Calculated properties

[PBEsol] TaTiO₄ (010) (space group No. 13), slab thickness = 5.6 Å: E_surf = 1.0 J m-2
[r2SCAN+SOC] Pt₂GeSi₂ (100) (space group No. 11), slab thickness = 11.9 Å (remark: doubtful: it includes the strain energy of another functional's geometry): E_surf = 1.0 J m-2
[r²SCAN] In₄PdSr (100) (space group No. 11), slab thickness = 8.8 Å: E_surf = 0.8 J m-2
[PBEsol] AlPdTi (101̄0) (space group No. 194), slab thickness = 11.5 Å: E_surf = 2.2 J m-2
[r2SCAN+rVV10] AlZn₂CaSi (100) (space group No. 119), slab thickness = 10.0 Å: E_surf = 1.1 J m-2
[HSE06] Zr2RuPd (space group P4/mmm), (110) surface, 6.8 Å film (remark: doubtful: it includes the strain energy of another functional's geometry): E_surf = 1.6 J m-2
[PBEsol] SrCaAg (space group I4mm), (100) surface, 5.7 Å film: E_surf = 0.7 J m-2
[LDA] Cd₂MgS₂Se (100) (space group No. 44), slab thickness = 4.1 Å (remark: doubtful: it includes the strain energy of another functional's geometry): E_surf = 0.5 J m-2
[HSE06] Sc4IrCoNi2 (space group R-3m), (11-20) surface, 6.6 Å film (remark: doubtful: it includes the strain energy of another functional's geometry): E_surf = 1.7 J m-2
[optB86b-vdW] PbKF₂Br (110) (space group No. 63), slab thickness = 10.8 Å (remark: doubtful: it includes the strain energy of another functional's geometry): E_surf = 0.4 J m-2
[MS-B86bl] PuSrO₄ (112̄0) (space group No. 166), slab thickness = 7.8 Å (remark: doubtful: it includes the strain energy of another functional's geometry): E_surf = 0.4 J m-2
[PBEsol] Fe4Co (space group P-3m1), (10-11) surface, 8.4 Å film (remark: doubtful): E_surf = 3.5 J m-2
[MACE-MPA-0 (machine-learned potential)] TaNbWSi6 (space group Fmm2), (100) surface, 6.9 Å film: E_surf = 1.8 J m-2
[SCAN+rVV10] potassium chromium disulfide (101̄0) (space group No. 164), slab thickness = 6.2 Å (remark: doubtful: it includes the strain energy of another functional's geometry): E_surf = 0.7 J m-2
[MEAM (force field)] NiCo₃Mn₄ (100) (space group No. 139), slab thickness = 4.0 Å: E_surf = 1.4 J m-2
[MS-B86bl] RbO₂F₂ (100) (space group No. 12), slab thickness = 10.0 Å (remark: doubtful: it includes the strain energy of another functional's geometry): E_surf = 0.1 J m-2
[MACE-MPA-0+D3(BJ) (machine-learned potential)] In2HfO5 (space group Cmcm), (001) surface, 16.1 Å film: E_surf = 1.3 J m-2
[HSE06] Mg2Pd3As2 (space group C2/m), (100) surface, 9.5 Å film (remark: doubtful: it includes the strain energy of another functional's geometry): E_surf = 0.8 J m-2
[HSE06] Ga₄Fe₄Y₃ (001) (space group No. 217), slab thickness = 7.3 Å (remark: doubtful: it includes the strain energy of another functional's geometry): E_surf = 1.4 J m-2
[r²SCAN] AlAg₂BSe₄ (100) (space group No. 82), slab thickness = 14.4 Å (remark: doubtful: it includes the strain energy of another functional's geometry): E_surf = 0.6 J m-2
[sX-LDA] CdRb₂F₄ (001) (space group No. 139), slab thickness = 20.7 Å (remark: doubtful: it includes the strain energy of another functional's geometry): E_surf = 0.3 J m-2
[r²SCAN] Be₂MgP₂ (101̄1) (space group No. 164), slab thickness = 14.0 Å: E_surf = 0.6 J m-2
[MACE-MPA-0+D3(BJ) (machine-learned potential)] Zn₂KRbP₂ (112̄0) (space group No. 164), slab thickness = 8.1 Å: E_surf = 0.7 J m-2
[MACE-MPA-0 (machine-learned potential)] RhSbS (001) (space group No. 198), slab thickness = 12.0 Å: E_surf = 0.9 J m-2